DFT results

diffusion of the Si self-interstitial along the coincidence interface of Si-terminated CoSi2(111) with bcc Ta(110), matched at 5:8 surface cells, rotated by 24.7°, Ta strained by 0.5% and -1.5% by DFT (r2SCAN) (remark: this method missed its lab check; an idealized interface; metastable, as the host can rebuild around the defect; the defect's lowest form includes an antisite, and might come apart) -> activation energy for migration along [-101] 0.44 eV, activation energy for migration along [1-21] 0.44 eV, lowest-direction migration energy relative to bulk -2.59 eV, migration barrier in the easiest direction minus the bulk's, plus the segregation energy -2.81 eV
O-site F dopant in low-density a-InGaZnO4 (4.75 g/cc), O site originally coordinated by Ga (1.82 Å) and two In (2.06, 2.11 Å), E_F at the CBM, referenced to ½F2 and ½O2 by DFT (r2SCAN) (remark: a learned potential made the glass; not checked against measurements; one site in one model; in a larger cell the conduction band may take its electrons; the ion has left its site, so it's more like an interstitial near a neutral vacancy) -> formation energy in charge state -1 0.55 eV
the reaction CCHCHCHCHC* → CCHCHCCHC* + H* on Ru(0001) by rev-vdW-DF2 -> carbon-hydrogen distance in the activated complex (bond being broken) 1.56 Å, imaginary frequency of the transition state (magnitude, rigid slab) 841 1/cm, net adsorbate charge at the transition state from Bader analysis -1.29 e, zero-point energy contribution to the forward activation barrier -0.18 eV
amorphous In-Ga-Zn-O (In:Ga:Zn = 4:1:1), O atom (bonded to 2 In and 1 Ga at 1.85 to 2.17 Å), non-defective cell, melt-quench realization 2 by r²SCAN with semicore states (remark: such values missed their lab check; a learned potential made the glass) -> oxygen-17 quadrupolar coupling C_Q 4.38 MHz
alpha-quartz SiO2 [P3221, no. 154], O self-interstitial next to a H interstitial (O_i–H_i), charge -1, C1 symmetry, local vibrational mode: the only one, mainly a stretch of O-H by DFT (r2SCAN) -> anharmonic fundamental wavenumber without mode coupling 3693 1/cm, first overtone ν_02 (anharmonic) 7229 1/cm, anharmonic fundamental frequency with H replaced by D 2717 1/cm, anharmonic isotopic frequency ratio ν_H/ν_D 1.359, relative frequency shift due to anharmonicity Δν_anh/ν_harm -4.0 %
CH3CHCH2(ads) on Ir(111) by RPBE//rev-vdW-DF2 (remark: the same calculation in rev-vdW-DF2 missed its lab check) -> chemisorption or physisorption energy (negative if bound) -0.36 eV, formation energy (reference species: CH4(g), H2(g)) 2.67 eV
Ge-Ge bond cleavage in GeH2F-GeH3 (a cluster model of germanium) by OH⁻ in aqueous solution, 3 additional explicit water molecules, 1 M etchant, associative mechanism by ωB97M-V/SMD//B3LYP-D4 (remark: this method missed its lab check; no saddle was found, so a constrained structure stands in for it) -> electronic energy of the first transition state (Ge-O bond formation) relative to the separated reactants -19.8 kJ/mol, TS2 electronic energy referenced to the free reactants (Ge-Ge bond-breaking step) -3.9 kJ/mol
Co [P63/mmc, no. 194], O interstitial (O_i), ferromagnetic, energetically preferred site, O with 6 Co neighbors by RPBE (remark: rough, from a coarse k-mesh) -> defect relaxation volume 10.1 Å^3
CF2 on unpassivated NiAl(110), adsorbed without dissociation, 1.08/nm² by vdW-DF2 (remark: the same calculation in r2SCAN+rVV10 missed its lab check; at best metastable, as a reacted form is lower in r2SCAN+rVV10) -> E_slab+ads − E_slab − E_ads,free -1.24 eV
amorphous In-Ga-Zn oxide (In:Ga:Zn = 5:1:6), O atom (bonded to 1 In, 1 Ga and 2 Zn; 2.98 Å from the defect) at interstitial H (charge -1; as H on metal; nearest metals Zn at 1.7 Å, In at 2.0 Å, In at 2.6 Å, Zn at 3.0 Å and Ga at 3.1 Å) by HSE06 on r²SCAN geometries (remark: such values missed their lab check; a learned potential made the glass; usually not the lowest form at this charge) -> oxygen-17 quadrupolar coupling C_Q 3.89 MHz
clean Cu(111), reaction C4H10N* → C4H9N + H* at a full inhibitor layer of butylamine (bound by BuNH2 → C4H10N* + ½ H2; 6.1 per nm²), 1.48 nm² of surface per supercell by transition-state theory on rev-vdW-DF2//r²SCAN+rVV10 (remark: r2SCAN+rVV10 missed its lab check on layers' densities and losses) -> activation energy of the forward reaction from the local Arrhenius slope at 250 °C 0.97 eV, log10 of the forward rate constant in s⁻¹ at 250 °C 4.0, log10(k_−1/s⁻¹) for the reverse step at 250 °C 8.1, −k_B d ln k_des/d(1/T) of the gaseous product at 250 °C 0.62 eV, log10 of the rate coefficient for desorption of the gaseous product in s⁻¹ at 250 °C 12.1
AlMe2(OiPr) adsorbed on bare CoSi2(111), ending in a Si-Co-Si trilayer, coverage 0.91 per nm², reacted: split into AlC4H10O (on Co and Si) and CH3 (on Si), 1 Al-C bond opened by vdW-DF2 (remark: not checked against measurements; counts from the monomer, though the vapour can be largely dimers; other products may be lower) -> reactive adsorption energy from the gas (negative if exothermic) -1.75 eV
α-Al2O3 [R-3c, no. 167], H interstitial next to Mg on the Al site (H_i–Mg_Al), charge +1, spin 1/2, about C1 symmetry, nucleus: H with 1 O at 0.99 Å, part of the defect, 2.35 Å from the atom with the most spin by hybrid DFT (HSE06) (remark: this charge is never the stable one) -> ¹H HFC A_xx (principal value of smallest magnitude) -4.25 MHz, median-magnitude eigenvalue of A(¹H) -4.49 MHz, largest-magnitude principal value of the ¹H hyperfine tensor 9.49 MHz
SiO2 on Si0.75Ge0.25(001) strained to Si, Si atom (bonded to 1 H at 1.53 Å, 2 O at 1.67 to 1.68 Å and 2 Si at 2.37 to 2.58 Å; bonded to the added H; 0.4 Å into the Si0.75Ge0.25 from the interface) at interstitial H (charge -1; 0.7 Å into the amorphous SiO2 from the interface) in a stack by HSE06 ΔSCF (remark: atoms' shifts narrowly missed their lab check; one small model of the interface; the alloy is an ordered stand-in; the frozen core made Si's shifts 12% too large in test molecules) -> ΔE_B(Si 2p) relative to the same atom in the defect-free system -0.88 eV
gas-phase EI fragmentation pathway Fe(CO)5 + e⁻ → [Fe(CO)4]⁺ + CO + 2e⁻ by ωB97M-V//ωB97X-D3(BJ) (remark: far from the other functionals; the double hybrid and the other functionals disagree; may be wrong, to judge by measurements; a ground state's spin is unsure) -> thermochemical threshold at 0 K 8.29 eV
gaseous PbI4, name: lead tetraiodide by ωB97X-D3(BJ) -> Pb Hirshfeld charge 0.30 e, Hirshfeld charge q(I) per atom -0.08 e
Ti2N [P42/mnm], Al on Ti's site by RPBE on r²SCAN geometries (remark: not checked against measurements) -> E_sol(Al), μ_Al = E_bulk(Al), μ_Ti = E_bulk(Ti) 1.83 eV
clean W(110), reaction HfCp(NMe2)3 → C11H22HfN3* + H* (by C-H scission; HfCp(NMe2)3 = (cyclopentadienyl)tris(dimethylamido)hafnium) at a full inhibitor layer of 1,2,4-triazole (bound by triazole → C2H3N3*; 2.7 per nm²), 1.48 nm² surface unit cell, gas-phase pressure of 10 Pa by transition-state theory on r²SCAN+rVV10 (remark: not checked against measurements; a product has no bond to the surface, and might desorb; assumes that the H is carried off; with estimated vibrations) -> base-10 logarithm of the per-site net rate in s⁻¹ at 150 °C, assuming no competing reactions -1.1, base-10 logarithm of the per-site net rate in s⁻¹ at 250 °C, assuming no competing reactions -2.3, base-10 logarithm of the per-site net rate in s⁻¹ at 350 °C, assuming no competing reactions -3.0
clean Ge-terminated Si(001)-(2×1) (three Ge layers), reaction SiHCl3(g) → SiHCl2* + Cl* (dissociative adsorption; the two halves go to the two atoms of one dimer) at whichever two nearby dimer atoms give the lowest path (bare Ge and bare Ge), slab model with a 2.36 nm² lateral cell by transition-state theory on rev-vdW-DF2//r²SCAN+rVV10 (remark: r2SCAN+rVV10 missed its lab check on barriers) -> log10(rate/s⁻¹) per free site from the gas at 1 Torr, 400 °C -0.6, log10(rate/s⁻¹) per free site from the gas at 1 Torr, 600 °C -0.2, log10(rate/s⁻¹) per free site from the gas at 1 Torr, 800 °C 0.1, log10(rate/s⁻¹) per free site from the gas at 1 Torr, 1000 °C 0.3, log10 of the rate constant in s⁻¹ from the adsorbed state at 400 °C 8.2, log10 of the rate constant in s⁻¹ from the adsorbed state at 600 °C 9.0
amorphous In-Ga-Zn oxide (In:Ga:Zn = 1:3:6), O atom (bonded to 1 Ga and 3 Zn; 3.84 Å from the defect) at an O vacancy holding one H (charge +1; as H on metal; the missing O was bonded to 1 In, 1 Ga and 1 Zn; nearest metals Ga at 2.0 Å, Zn at 2.3 Å, In at 2.7 Å, Zn at 3.3 Å and Zn at 3.5 Å) by DFT (r2SCAN) (remark: not checked against measurements; a learned potential made the glass; includes a lasting rearrangement of the glass; without the cell's charged background, about 0.2 eV higher per unit of positive charge; with the core hole its sign may differ) -> O 1s binding energy shift in the initial-state approximation, relative to the O mean in the pristine film 0.58 eV, initial-state O 1s core-level binding energy shift relative to the same atom in the defect-free structure 0.21 eV
tungstenite (WS2) [P63/mmc, no. 194], Ni interstitial (Ni_i) by DD-RSH-CAM (remark: a lower state may be missing; less sure for a partly filled d or f shell; this method missed its lab check) -> E(+1/0) - E_VBM 1.56 eV, E_CBM - E(+1/0) 0.06 eV
3C-SiC, H on the C site (HC), charge state +3, free-carrier scattering neglected, defect concentration 1 × 10²⁰ cm⁻³ by r²SCAN + T-matrix and Boltzmann transport (remark: this method missed its lab check on dopants that give free carriers; the defect's scattering is probably a little low; rough, as an atom is too loosely held to be harmonic) -> phonon thermal conductivity at 300 K with defect-induced force-constant changes but no mass difference 192 W/mK
gas-phase reaction CCl4 → CCl3 + Cl by a collision-limit estimate on CCSD(T)//PBE0-D3(BJ) (remark: not checked against measurements) -> log10 of the upper-bound first-order rate constant (s⁻¹) in the high-pressure limit at 200 °C -13.0, log10 of the upper-bound first-order rate constant (s⁻¹) in the high-pressure limit at 300 °C -7.6, log10 of the upper-bound first-order rate constant (s⁻¹) in the high-pressure limit at 400 °C -3.8
m-ZrO2, Ru on the Zr site (RuZr), total magnetic moment 2 μB for q = +2 and 3 μB for q = +1 by hybrid DFT (HSE06) (remark: the spin is unsure; the host itself traps this carrier about as well) -> E(+2/+1) - E_VBM 0.51 eV, E_CBM - E(+2/+1) 4.78 eV
Al2O3 film on the GaN(0001) substrate, O atom (bonded to 3 Al at 1.73 to 1.84 Å; 1.4 Å from the defect's centre; 3.6 Å into the amorphous Al2O3 from the interface at the Ga face (0001) of GaN) at an O vacancy (charge +2; 2.7 Å into the amorphous Al2O3 from the interface at the Ga face (0001) of GaN) in a stack by PBEsol ΔSCF on HSE06 geometries (remark: atoms' shifts narrowly missed their lab check; one small model of the interface; the glass has partly ordered; includes a wider rearrangement of the stack; atoms move off their sites) -> ΔE_B(O 1s) relative to the same atom in the defect-free system 1.55 eV, O 1s core-level shift in the initial-state approximation, with respect to the same atom in the absence of the defect 1.31 eV, ΔE_B^final(O 1s), screening term only, vs. the same atom without the defect 0.24 eV
monoclinic HfO2(010) sandwiched between W(110) electrodes with 5.6 additional O atoms/nm², W atom (bonded to 2 O at 2.08 to 2.09 Å and 9 W at 2.70 to 3.23 Å; bonded to the added O; in the electrode's outer plane) at interstitial O (1.5 Å into the monoclinic HfO2(010) from the electrode's outer plane) in a stack by PBEsol ΔSCF on r²SCAN geometries (remark: atoms' shifts narrowly missed their lab check; one small model of the interface) -> W 4f7/2 CEBE (zero at E_F, scale calibrated to one measured line) 31.40 eV, shift in the tungsten 4f binding energy from its average in the interior of the electrode in the structure without the defect 0.25 eV, initial-state W 4f CLS vs. the mean electrode-interior line without the defect 0.38 eV, final-state contribution to the W 4f core-level shift relative to the mean line inside the electrode without the defect -0.13 eV
MoOCl4* on O-precovered Mo(110), 10.7 O nm⁻², slab area 1.12 × 10⁻¹⁴ cm² per cell by rev-vdW-DF2 (remark: this method missed its lab check on clean surfaces; the layer rearranges into a higher form than its reference, and a lower one may exist; a pose with a barely broken bond is lower; an adsorbed state may be short-lived; it may split as it lands; the layer has a lower arrangement that the search missed) -> chemisorption or physisorption energy (negative if bound) -2.99 eV, ΔE_ads relative to the clean surface (positive = weaker adsorption) 3.09 eV
the gas-phase dissociative electron attachment e⁻ + CCl2Br2 → CCl2Br + Br⁻ by CCSD(T)//ωB97X-D3(BJ) (remark: not checked against measurements) -> thermochemical threshold at 0 K -1.00 eV
amorphous In-Ga-Zn-O (In:Ga:Zn = 1:1:2), interstitial H (charge 0; as H on metal; nearest metals Zn at 1.8 Å, Zn at 2.4 Å, Zn at 2.4 Å, Zn at 2.7 Å and Zn at 3.1 Å) by LAK on r²SCAN geometries (remark: not checked against measurements; a learned potential made the glass; this form is never the stable one in HSE06) -> standard deviation of the full EPR spectrum due to In, Ga and H hyperfine splittings 17.3 mT, standard deviation of the complete electron paramagnetic resonance line shape from hyperfine coupling to all indium, gallium and hydrogen nuclei but the single largest contributor 3.7 mT, normalized participation ratio of the spin density (~160-atom cell) 0.036
isolated neutral B–S atom pair, lowest-energy electronic solution found, vs. two non-interacting atoms by scalar-relativistic PBE0 (remark: not checked against measurements) -> pair interaction energy at an interatomic distance of 0.07 Å 10362.8 eV, pair interaction energy at an interatomic distance of 0.1 Å 6153.9 eV, pair interaction energy at an interatomic distance of 0.125 Å 4330.9 eV, pair interaction energy at an interatomic distance of 0.15 Å 3209.2 eV, pair interaction energy at an interatomic distance of 0.2 Å 1957.6 eV, pair interaction energy at an interatomic distance of 0.25 Å 1291.2 eV
amorphous indium zinc oxide with an atomic In:Zn ratio of 5:1, O atom (bonded to 4 In; 3.67 Å from the defect) at interstitial H (charge -1; as a hydroxyl; nearest metals In at 2.5 Å, In at 2.6 Å, In at 2.6 Å, In at 2.7 Å and In at 3.0 Å) by HSE06 on r²SCAN geometries (remark: such values missed their lab check; a learned potential made the glass; it may ionize in a larger cell; metals trap two of the electrons, and in HSE06 such forms are almost never as stable as charge +1; includes a lasting rearrangement of the glass) -> oxygen-17 quadrupolar coupling C_Q -2.21 MHz
wurtzite AlN [P63mc], interstitial N next to interstitial N, charge 0 by DFT (r2SCAN) (remark: such values missed their lab check, which had only other elements) -> Al 2p XPS binding energy shift from the pristine host (initial-state approximation, one atom 2.0 Å away from the defect center) 0.29 eV, Al 2p XPS binding energy shift from the pristine host (initial-state approximation, one atom 2.1 Å away from the defect center) 0.01 eV, Al 2p XPS binding energy shift from the pristine host (initial-state approximation, one atom 2.3 Å away from the defect center) 0.05 eV, Al 2p XPS binding energy shift from the pristine host (initial-state approximation, one atom 2.4 Å away from the defect center) 0.28 eV, ΔE_B(Al 2p) relative to the perfect crystal (initial state, mean of 2 atoms 2.8 Å from the defect centre) 0.15 eV, Al 2p XPS binding energy shift from the pristine host (initial-state approximation, one atom 3.3 Å away from the defect center) -0.14 eV